Simulation summary

When an O atom (neighbours Ga at 1.83 Å (which has 4 O), In at 2.07 Å (6 O), In at 2.13 Å (6 O)) in glassy InGaZnO<sub>4</sub> (defect-free, quenched sample 8, rearranged to a lower form, 1 eV broadening, energy scale calibrated to ZnO's measured peak) is calculated with r2SCAN with half a core hole (remark: such values missed their lab check; a learned potential made the glass), the onset of the O K-edge absorption (where the cross-section reaches 0.25 Mb) is 531.59 eV, the centroid of the O K-edge absorption (over 528 to 548 eV) is 538.92 eV, the peak energy of the O K-edge absorption (1st of 3 peaks) is 535.1 eV, the peak energy of the O K-edge absorption (2nd of 3 peaks) is 538.7 eV and the peak energy of the O K-edge absorption (3rd of 3 peaks) is 543.0 eV.